Simulation summary

- a single O adatom on bare TaC(100): r²SCAN+rVV10 nearest-neighbour distance to Ta at the preferred adsorption site 1.73 angstrom, vertical adatom height in the most favourable adsorption site, referenced to the clean surface's outermost atom 2.17 angstrom, net Bader charge at the lowest-energy adsorption site -0.98 e, unsigned Hirshfeld spin moment of the adatom in its ground-state adsorption site 0.00 μB
- isolated W adatom on Cu(100) whose top layer contains Ta at a fraction of 1/4: r²SCAN+rVV10 (remark: a lower site may have been missed; the adatom is metastable, as it's lower once it enters or rearranges the surface; the adatom is partly embedded, or the surface buckles under it; the added element's arrangement is assumed) nearest-neighbour distance to Ta at the preferred adsorption site 2.35 angstrom, vertical adatom height in the most favourable adsorption site, referenced to the clean surface's outermost atom 1.19 angstrom, net Bader charge at the lowest-energy adsorption site 0.05 e, unsigned Hirshfeld spin moment of the adatom in its ground-state adsorption site 0.00 μB
- isolated Co adatom on Ta(110) whose top layer contains Zr at a fraction of 1/4: r²SCAN+rVV10 (remark: functionals disagree on its spin; the slab's magnetism may be an artefact; the added element's arrangement is assumed) nearest-neighbour distance to Ta at the preferred adsorption site 2.47 angstrom, vertical adatom height in the most favourable adsorption site, referenced to the clean surface's outermost atom 1.41 angstrom, net Bader charge at the lowest-energy adsorption site -0.70 e, unsigned Hirshfeld spin moment of the adatom in its ground-state adsorption site 1.65 μB